Compound & System & Theory & Remark & Zn 1s binding energy shift in the initial-state approximation, relative to the Zn mean in the pristine film [eV] & Zn 1s binding energy shift in the initial-state approximation, relative to the same atom without the defect [eV] \\
\hline
amorphous InGaZnO4 & Zn atom (bonded to 4 O and 1 H; to 4 O without the defect; 2.12 Å from the defect) at interstitial H (charge -1; as H on metal; nearest metals In at 1.9 Å, Zn at 2.1 Å, Ga at 2.1 Å, Zn at 2.3 Å and In at 3.1 Å) & r2SCAN & not checked against measurements; a learned potential made the glass; usually not the lowest form at this charge; without the cell's charged background, about 0.2 eV higher per unit of positive charge; with the core hole its sign may differ & -0.32 & -0.06 \\